First-principles data

We ran HISS + one-dimensional multiphonon theory with HSE06 coupling on a W<sub>i</sub> center in alpha-gallium(III) nitride (net magnetization 1 μB (q = +3), 2 μB (q = +2), metastable geometry for q = +2) (remark: from an extrapolated curve; near or past the s-wave limit, so it only shows fast capture; depends on where the coupling is taken; such values missed their lab check badly, and real capture can be far faster) and found that its direct multiphonon electron capture cross-section at 300 K, charge state +3 is 8.3e-17 cm².

When P on O's site in monoclinic HfO2 in P21/c (on the O site with 3 Hf neighbours at a mean 2.08 Å, net spin 1 μB at charge +6 and 0 μB at charge +5, in a metastable form at charge +5) is calculated with r2SCAN + one-dimensional multiphonon theory with HSE06 coupling (remark: it has rearranged away from the named sites; one charge is never the lowest (negative U); an unsure charge correction; one vibration describes it poorly; other routes probably dominate; such values missed their lab check badly, and real capture can be far faster), the direct multiphonon electron capture cross-section at 300 K, charge state +6 is 8.8e-24 cm².

We ran r2SCAN + one-dimensional multiphonon theory with HSE06 coupling on an Au<sub>Si</sub> center in β-trisilicon tetranitride in P6<sub>3</sub>/m (net magnetization 0 μB (q = -1), 1 μB (q = -2), metastable geometry for q = -1) (remark: a lower electronic state was found; from an extrapolated curve; other routes probably dominate; such values missed their lab check badly, and real capture can be far faster) and found that its hole capture cross-section σ<sub>p</sub> at 300 K via direct multiphonon emission, defect charge q = -2 before capture is 8.3e-18 cm².

We ran HSE06 + one-dimensional multiphonon theory on a Pt<sub>Ga</sub> center in CuAu-type In<sub>0.5</sub>Ga<sub>0.5</sub>As (spin state with total moment 0 μB for defect charge +1 and 1 μB for defect charge 0) (remark: the spin is unsure; such values missed their lab check badly, and real capture can be far faster) and found that its hole capture cross-section σ<sub>p</sub> at 300 K via direct multiphonon emission, defect charge q = 0 before capture is 2.2e-14 cm², its hole capture cross-section σ<sub>p</sub> at 150 K via direct multiphonon emission, defect charge q = 0 before capture is 1.9e-14 cm², its hole capture cross-section σ<sub>p</sub> at 450 K via direct multiphonon emission, defect charge q = 0 before capture is 2.2e-14 cm², its hole capture coefficient C<sub>p</sub> at 300 K by direct multiphonon capture, initial charge state 0 is 3.9e-07 cm³/s and its local Arrhenius activation energy of the cross-section for capturing a hole at charge 0, near 300 K is 0.00 eV.

When the (Se<sub>Si</sub>–v<sub>Si</sub>) defect complex in diamond cubic elemental silicon in Fd-3m (spin state with total moment 1 μB for defect charge +1 and 2 μB for defect charge 0) is calculated with HISS + one-dimensional multiphonon theory with HSE06 coupling (remark: the spin is unsure; the carrier changes its orbital on the way; from an extrapolated curve; other routes probably dominate; such values missed their lab check badly, and real capture can be far faster), the direct multiphonon electron capture cross-section at 300 K, charge state +1 is 6.6e-17 cm².

We ran HISS + one-dimensional multiphonon theory with HSE06 coupling on a Si<sub>i</sub> center in low quartz (silicon dioxide) (net magnetization 0 μB (q = +2), 1 μB (q = +1), metastable geometry for q = +1) (remark: one vibration describes it poorly; from an extrapolated curve; other routes probably dominate; depends on where the coupling is taken; such values missed their lab check badly, and real capture can be far faster) and found that its direct multiphonon electron capture cross-section at 300 K, charge state +2 is 8e-17 cm².

When a Li<sub>In</sub> center in bixbyite indium sesquioxide in Ia-3 (In site, CN = 6 (O), d<sub>avg</sub> = 2.19 Å, M = 1 μB (q = -1), 0 μB (q = -2)) is calculated with r2SCAN + one-dimensional multiphonon theory with HSE06 coupling (remark: one charge is never the lowest (negative U); other routes probably dominate; such values missed their lab check badly, and real capture can be far faster), the direct multiphonon electron capture cross-section at 300 K, charge state -1 is 6e-19 cm².

When a Ru<sub>Al</sub> center in α-aluminium oxide in R-3c (spin state with total moment 1 μB for defect charge -4 and 0 μB for defect charge -5) is calculated with DD-r2SCAN + one-dimensional multiphonon theory with HSE06 coupling (remark: one charge is never the lowest (negative U); an unsure charge correction; the repulsion is overstated; such values missed their lab check badly, and real capture can be far faster), the direct multiphonon electron capture cross-section at 300 K, charge state -4 is 3.9e-21 cm².

When a Cr<sub>Ga</sub> center in indium gallium zinc oxide (InGaZnO<sub>4</sub>) in P2/m (ordered cation arrangement, net magnetization 2 μB (q = +1), 3 μB (q = 0)) is calculated with HISS + one-dimensional multiphonon theory with HSE06 coupling (remark: other routes probably dominate; depends on where the coupling is taken; such values missed their lab check badly, and real capture can be far faster), the direct multiphonon electron capture cross-section at 300 K, charge state +1 is 3.2e-17 cm².

We ran r2SCAN + one-dimensional multiphonon theory with HSE06 coupling on an Ir<sub>i</sub> center in 4H-carborundum (spin state with total moment 1 μB for defect charge 0 and 0 μB for defect charge -1) (remark: from an extrapolated curve; other routes probably dominate; such values missed their lab check badly, and real capture can be far faster) and found that its hole capture cross-section σ<sub>p</sub> at 300 K via direct multiphonon emission, defect charge q = -1 before capture is 4.8e-20 cm².

We ran DD-r2SCAN + one-dimensional multiphonon theory with HSE06 coupling on Mn on La's site in hexagonal La2O3 in P-3m1 (net spin 4 μB at charge 0 and 5 μB at charge -1) (remark: the carrier changes its orbital on the way; one vibration describes it poorly; such values missed their lab check badly, and real capture can be far faster) and found that its direct multiphonon electron capture cross-section at 300 K, charge state 0 is 9.1e-18 cm².

When an Ag<sub>Ga</sub> center in monoclinic gallia (Ga site, CN = 6 (O), d<sub>avg</sub> = 2.00 Å, M = 2 μB (q = 0), 1 μB (q = -1)) is calculated with r2SCAN + one-dimensional multiphonon theory with HSE06 coupling (remark: from an extrapolated curve; depends on where the coupling is taken; such values missed their lab check badly, and real capture can be far faster), the direct multiphonon electron capture cross-section at 300 K, charge state 0 is 4e-16 cm².

When N on Al's site in wurtzite AlN in P63mc (net spin 1 μB at charge +3 and 0 μB at charge +2, in a metastable form at charge +2) is calculated with HISS + one-dimensional multiphonon theory with HSE06 coupling (remark: the repulsion is overstated; such values missed their lab check badly, and real capture can be far faster), the hole capture cross-section σ<sub>p</sub> at 300 K via direct multiphonon emission, defect charge q = +2 before capture is 1.2e-20 cm².